DFT (r2SCAN) predicts that Hf2TiZr6Ag3 (space group Cmmm, orthorhombic) has a density of states within about 0.4 eV of the Fermi level of 0.829 states/eV per atom, a highest zone-centre vibration of the computed cell of 206.0 cm⁻¹ and an energy of mixing from HfZr2Ag and TiZr2Ag in the P4/mmm structure of 5.456 meV/atom.
DFT (LDA) gives Ti6Mn3TlIn2 (space group Cmmm, orthorhombic) a density of states within about 0.4 eV of the Fermi level of 0.657 states/eV per atom.